harmonic transition-state theory on r²SCAN+rVV10//rev-vdW-DF2 gives the surface reaction CH$_{3}$C(CH)OH_ads → CH$_{2}$C(CH)OH_ads + H_ads on single-crystal Pt(111) (remark: the same calculation in rev-vdW-DF2 missed its lab check on barriers) a log10 of the forward rate constant in s⁻¹ (200 °C) of 5.0, a log10 of the forward rate constant in s⁻¹ (300 °C) of 6.4, a log10 of the forward rate constant in s⁻¹ (400 °C) of 7.3 and a log10 of the backward rate constant in s⁻¹ (300 °C, per site at unit coverages) of 4.4.
r²SCAN+rVV10 gives the reaction BH3(g) + H* → BH2* + H2(g) (exchange with a surface group; the two bonds swap partners) at a surface Si atom on H-covered Si(001)-2×1, with one C atom just under the site (in-plane supercell area 2.36 nm²) (remark: not checked against measurements; a barrierless path may exist; a higher saddle may lie on the way; the saddle covers only a later part of the step; the saddle may be that of another motion) an activation barrier (from the start of the path) of 0.45 eV, a transition-state energy (relative to the separated reactants) of -0.11 eV and a reverse barrier (from the adsorbed products) of 0.16 eV.